First-principles data

When monoclinic MnPt8Al2 (C2/m) is calculated with DFT-r2SCAN, the ΔH_f is -0.62 eV per atom.
When LiAgRuCl6 (P-31c) is calculated with DFT-r2SCAN, the ΔH_f is -1.02 eV per atom.
When tetragonal Co4RuGa5 (P4/mmm) is calculated with DFT-r2SCAN, the ΔH_f is -0.21 eV per atom.
We ran r²SCAN+rVV10 on monoclinic SrSiS3 (P2_1/c) and found that its ΔH_f is -1.43 eV per atom.
When cubic Yb4As3 (I-43d) is calculated with r²SCAN+rVV10, the ΔH_f is -1.54 eV per atom.
We ran r²SCAN+rVV10 on tetragonal PaPuSe4 (P4/mmm) and found that its ΔH_f is -1.67 eV per atom.
When Mn2NbSi (Fm-3m) is calculated with DFT-r2SCAN, the ΔH_f is -0.23 eV per atom.
When YRhAl2 (Cmcm) is calculated with DFT-r2SCAN, the ΔH_f is -0.88 eV per atom.
We ran DFT-r2SCAN on hexagonal Y2SnN (P6_3/mmc) and found that its ΔH_f is -1.30 eV per atom.
We ran r²SCAN+rVV10 on NiCo2Se6 (C2/m) and found that its ΔH_f is -0.30 eV per atom.
We ran r²SCAN+rVV10 on AlSb2Te2BrCl4 (C2/c) and found that its ΔH_f is -1.04 eV per atom.
We ran DFT-r2SCAN on tetragonal Ba2Pt4InSn3 (P-4m2) and found that its ΔH_f is -0.85 eV per atom.
When cubic Pr3Ni6Ga2 (Im-3m) is calculated with DFT-r2SCAN, the ΔH_f is -0.40 eV per atom.
We ran DFT-r2SCAN on BaGa2O4 (P63) and found that its ΔH_f is -2.45 eV per atom.
We ran DFT-r2SCAN on ZrTaNb4 (C2/m) and found that its ΔH_f is 0.05 eV per atom.
When Sc2Cr4Cu3C3 (C2/c) is calculated with DFT-r2SCAN, the ΔH_f is -0.19 eV per atom.